Computed values

When an individual Mn atom on the (0001) surface of Ti is calculated with transition-state theory on PBEsol (remark: the same calculation in r2SCAN+rVV10 missed its lab check on barriers; the program warned about an electronic state; functionals disagree on its spin; the prefactor is assumed, and may be tenfold off), the single-path rate of place exchange between adatom and surface atom at 25 °C is 370 s⁻¹, the single-path rate of place exchange between adatom and surface atom at 100 °C is 41000 s⁻¹, the single-path rate of place exchange between adatom and surface atom at 250 °C is 8.6e+06 s⁻¹ and the single-path rate of place exchange between adatom and surface atom at 400 °C is 1.7e+08 s⁻¹.
We ran transition-state theory on RPBE with PBEsol's prefactor on an individual Os atom on the (10-10) surface of Ru (remark: the same calculation in r2SCAN+rVV10 missed its lab check on barriers; functionals disagree on its spin; the slab's magnetism may be an artefact; the prefactor is assumed, and may be tenfold off) and found that its single-path rate of place exchange between adatom and surface atom at 25 °C is 1.4e-13 s⁻¹, its single-path rate of place exchange between adatom and surface atom at 100 °C is 1.7e-08 s⁻¹, its single-path rate of place exchange between adatom and surface atom at 250 °C is 0.011 s⁻¹ and its single-path rate of place exchange between adatom and surface atom at 400 °C is 18 s⁻¹.
We ran transition-state theory on r2SCAN+rVV10 on a single Cu adatom on Al(111) with Zn in a quarter of its top layer (remark: not checked against measurements; the added element's arrangement is assumed; the prefactor is assumed, and may be tenfold off; only a scale, as the barrier is under 3 kT) and found that its single-path rate of place exchange between adatom and surface atom at 250 °C is 3.3e+11 s⁻¹ and its single-path rate of place exchange between adatom and surface atom at 400 °C is 5.3e+11 s⁻¹.
We ran transition-state theory on RPBE with PBEsol's prefactor on an individual Si atom on the (110) surface of Rh (remark: the same calculation in r2SCAN+rVV10 missed its lab check on barriers; the prefactor is assumed, and may be tenfold off) and found that its single-path rate of place exchange between adatom and surface atom at 25 °C is 8500 s⁻¹, its single-path rate of place exchange between adatom and surface atom at 100 °C is 450000 s⁻¹, its single-path rate of place exchange between adatom and surface atom at 250 °C is 4.1e+07 s⁻¹ and its single-path rate of place exchange between adatom and surface atom at 400 °C is 5e+08 s⁻¹.